DFT results

Compound  Case  Method  Remark  ΔE_elec of reaction [eV]  Gibbs reaction energy at 200 °C, all gases at 1 bar each [eV]  Gibbs reaction energy at 300 °C, all gases at 1 bar each [eV]  Gibbs reaction energy at 400 °C, all gases at 1 bar each [eV]
the reaction MoCp(CO)2(NO)(g) + 3 NH3(g) → Mo(s) + 4 HCN(g) + 3 CO(g) + 5 H2(g)  -  RPBE//rev-vdW-DF2  this method missed its lab check, putting depositions too far uphill  8.47  1.70  0.58  -0.55
reaction 9/2 Mo(s) + CH3CH2I(g) → 2 Mo2C(s) + 1/2 MoI2(s) + 5/2 H2(g)  -  optB88-vdW//rev-vdW-DF2  not checked against measurements  -1.21  -2.32  -2.45  -2.58
the reaction 3 Mo(C6H6)2(g) + SiH4(g) → Mo3Si(s) + 6 C6H6(g) + 2 H2(g)  -  r2SCAN+rVV10//rev-vdW-DF2  this method missed its lab check, putting depositions too far uphill  -5.99  -8.80  -9.38  -9.96
the reaction Ru(PhEt)(chd)(g) → Ru(s) + 5/6 cyclo[C(CHCH2)CHCHCHCHCH](g) + C6H6(g) + 4/3 CH4(g)  PhEt: ethylbenzene, chd: 1,3-cyclohexadiene  RPBE//rev-vdW-DF2  this method missed its lab check, putting depositions too far uphill  -1.69  -3.50  -3.85  -4.19
reaction Rh(EtCp)(CO)2(g) + 37/2 O3(g) → Rh(s) + 7 CO2(g) + 2 CO(g) + 37/2 O2(g) + 9/2 H2O(g)  -  rev-vdW-DF2  this method missed its lab check, putting depositions too far uphill  -61.00  -69.37  -71.15  -72.90
the reaction 5 Nb(CH3O)5(g) + 3 SiHCl3(g) → Nb5Si3(s) + 25 CO(g) + 69/2 H2(g) + 9 HCl(g)  -  rev-vdW-DF2  this method missed its lab check, putting depositions too far uphill  57.46  10.40  2.54  -5.37
reaction IrCp(CO)2(g) + 10 HCOOH(g) → Ir(s) + 17 CO(g) + 15/2 H2(g) + 5 H2O(g)  -  RPBE//rev-vdW-DF2  this method missed its lab check, putting depositions too far uphill  14.15  -0.86  -3.47  -6.09
the reaction Al(CH3)3(g) + 1/3 [CuCl]3(g) → Cu(s) + Al(CH3)2Cl(g) + CH3(g)  -  r2SCAN+rVV10//rev-vdW-DF2  this method missed its lab check, putting depositions too far uphill  0.05  -0.43  -0.52  -0.61
reaction MoOCl4(g) + 5 SiH4(g) → MoSi2(s) + 2 SiCl2(g) + SiO(g) + 10 H2(g)  -  r2SCAN+rVV10//rev-vdW-DF2  this method missed its lab check, putting depositions too far uphill  0.77  -3.62  -4.45  -5.29
reaction Ta(CH3)3Cl2(g) + 5 SiH2I2(g) → TaSi2(s) + 5/2 SiI4(g) + 1/2 SiCl2(g) + 3 H2(g) + 3 CH4(g) + HCl(g)  -  RPBE//rev-vdW-DF2  this method missed its lab check, putting depositions too far uphill  -2.13  -3.59  -3.91  -4.22
net ALD reaction WCl6(g) + 5/2 Si2H6(g) → WSi2(s) + 15/2 H2(g) + 3 SiCl2(g)  -  r2SCAN+rVV10//rev-vdW-DF2  this method missed its lab check, putting depositions too far uphill  -0.26  -4.75  -5.60  -6.44
reaction Ni(EtCp)2(g) + 4 SiH3Cl(g) → NiSi2(s) + 2 cyclo[C(CCH2)CHCHCHCH](g) + 2 SiCl2(g) + 9 H2(g)  -  optB88-vdW//rev-vdW-DF2  this method missed its lab check, putting depositions too far uphill  6.65  0.78  -0.22  -1.24
the reaction 8 Al(CH3CH(CH2)CH3)3(g) + TaI5(g) → Al3Ta(s) + 5 Al(CH3CH(CH2)CH3)2I(g) + 14 CH3C(CH2)CH3(g) + 7 H2(g)  -  optB88-vdW//rev-vdW-DF2  this method missed its lab check, putting depositions too far uphill  6.98  -7.19  -9.72  -12.27
reaction TiBr4(g) + 3/2 SiH4(g) → TiSi(s) + 1/2 SiBr2(g) + 3/2 H2(g) + 3 HBr(g)  -  optB88-vdW//rev-vdW-DF2  this method missed its lab check, putting depositions too far uphill  3.44  1.86  1.56  1.26